Computed values

| Formula | Space group | Method | Result |
|---|---|---|---|
| Rh | Cmcm | r²SCAN | resistivity times mean free path along worst axis 8.56 ×10⁻¹⁶ Ω m² |
| Nb6FeCu | I4/mmm | r²SCAN | resistivity times mean free path along worst axis 15.4 ×10⁻¹⁶ Ω m² |
| Ba2Mg3ZnGe4 | P-4m2 | r²SCAN | resistivity times mean free path along worst axis 690 ×10⁻¹⁶ Ω m² |
| LaYAl2 | Amm2 | r²SCAN | resistivity times mean free path along worst axis 33.3 ×10⁻¹⁶ Ω m²; spin polarisation of current 0.0 % |